Computed values

With r2SCAN, we obtain for monoclinic Hf2TaNb3W2Si4 in #6 a mean density of states in a window of roughly ±0.4 eV centred on E_F of 0.600 states/eV per atom, a G_H of 112.0 GPa, an aggregate Young's modulus Y (VRH) of 284.8 GPa, a mixing enthalpy with respect to Fmm2 HfTa2WSi2 and Fmm2 HfNb2WSi2 of -0.438 meV/atom, a VRH Poisson's ratio of 0.271 and a longitudinal wave speed c_L in a polycrystal of 5.681 km/s.